First-principles data

α-cristobalite SiO2(101) with 4.9 single silanols per nm², gain peak (mostly the C-H stretch of CH bonded to two C and O) in the infrared difference spectrum (after less before, reacting groups only, field normal to the surface, 20 cm-1 line width) of the step O-HfCl3* + iPrOH → O-HfCl2(OiPr)* + HCl (earlier: HfCl4 binds at O-H and loses Cl as HCl), 1.6 nm² cell | r²SCAN+rVV10 (remark: such values missed their lab check in r2SCAN+rVV10; the product may have lower forms) | harmonic frequency: 2998 cm-1